Simulation summary

GGA-PBEsol run on trigonal TaNbC₂ (#164), at 12 GPa finished: V/N = 12.4 A^3/atom